DFT-r2SCAN run on Nb3WMn4 [Pmmm] finished: Nb 4d partial density of states at the Fermi level per eV per Nb atom = 0.27, W 5d partial density of states at the Fermi level per eV per W atom = 0.42, Mn 3d partial density of states at the Fermi level per eV per Mn atom = 0.37
DFT-r2SCAN run on InPF6 [R-3m] finished: electron band mass = 0.93 m_0